DFT results

We ran PET-MAD-S 1.6 (machine-learned potential) on AgBC4PN3 (R3m) (remark: doubtful: the cell and its end members may not have kept one structure) and found that its mixing enthalpy with respect to P-43m AgBC$_{4}$N$_{4}$ and P-43m AgBC$_{4}$P$_{4}$ is -26.92 meV per atom.